{"formula": "ordered Ba0.5Sr0.5CuSF", "sg": "No. 99", "xc": "DFT (r2SCAN)", "remark": "signs depend on the cell's orientation", "second-harmonic coefficient (d31) [pm/V]": -5.32, "second-harmonic coefficient (d33) [pm/V]": -0.13}